DFT results

Li3VOF5 [P1], neutral Li vacancy (site 1 of 3), 30-atom cell, from the pure elements by MS-B86bl (remark: doubtful: it includes the strain energy of another functional's geometry) => formation energy 3.86 eV